LaTiSi (P4/nmm) was studied in DFT (r2SCAN), where its unsigned quadrupole coupling constant (QCC) of Ti equals 2.76 MHz, its highest Ti NQR frequency equals 0.536 MHz, its electric field gradient V_zz at Si equals 1.18 ×10²¹ V/m² and its asymmetry parameter η of the Si EFG tensor equals 0.13.
Within r2SCAN+rVV10, KAuS2 (P4/mbm) is found to have an unsigned quadrupole coupling constant (QCC) of S of 28.8 MHz and a highest S NQR frequency of 14.5 MHz.
TcSbO2F8 (P21/c) was studied in r2SCAN+rVV10, where its unsigned quadrupole coupling constant (QCC) of Sb equals 247 MHz and its highest Sb NQR frequency equals 74.0 MHz.
Within DFT (r2SCAN), Y2ZrAl (Imm2) is found to have an unsigned quadrupole coupling constant (QCC) of Al of 1.62 MHz and a highest Al NQR frequency of 0.470 MHz.
Within r2SCAN+U, CuZnAuO4 (Imma) is found to have an unsigned quadrupole coupling constant (QCC) of Zn of 4.64 MHz and a highest Zn NQR frequency of 1.35 MHz.
Within DFT (r2SCAN), Hf3Zr3FeAl2 (P-62m) is found to have an unsigned quadrupole coupling constant (QCC) of Al of 11.0 MHz and a highest Al NQR frequency of 3.31 MHz.
NaPr2(SO4)2F3 (C2/c) was studied in DFT (r2SCAN), where its unsigned quadrupole coupling constant (QCC) of S equals 1.38 MHz and its highest S NQR frequency equals 0.774 MHz.
SrPt4B4 (I4/m) was studied in DFT (r2SCAN), where its unsigned quadrupole coupling constant (QCC) of B equals 1.08 MHz and its highest B NQR frequency equals 0.591 MHz.
Within DFT (r2SCAN), CaAu2Al2 (I4/mmm) is found to have an unsigned quadrupole coupling constant (QCC) of Al of 1.64 MHz and a highest Al NQR frequency of 0.493 MHz.
Within DFT (r2SCAN), La3Mg3IrPt2 (P-62m) is found to have an unsigned quadrupole coupling constant (QCC) of Mg of 4.78 MHz and a highest Mg NQR frequency of 1.41 MHz.
Within DFT (r2SCAN), BaZnGa2 (R-3m) is found to have an unsigned quadrupole coupling constant (QCC) of Zn of 12.5 MHz, a highest Zn NQR frequency of 3.76 MHz, an electric field gradient V_zz at Ga of -0.33 ×10²¹ V/m², an asymmetry parameter η of the Ga EFG tensor of 0.00, an unsigned quadrupole coupling constant (QCC) of Ga of 1.37 MHz and a highest Ga NQR frequency of 0.686 MHz.
Na3Sc3TiTe8 (R-3m) was studied in r2SCAN+rVV10, where its unsigned quadrupole coupling constant (QCC) of Sc equals 3.60 MHz, its highest Sc NQR frequency equals 0.770 MHz, its electric field gradient V_zz at Ti equals -0.85 ×10²¹ V/m², its asymmetry parameter η of the Ti EFG tensor equals 0.00, its unsigned quadrupole coupling constant (QCC) of Ti equals 5.08 MHz and its highest Ti NQR frequency equals 1.09 MHz.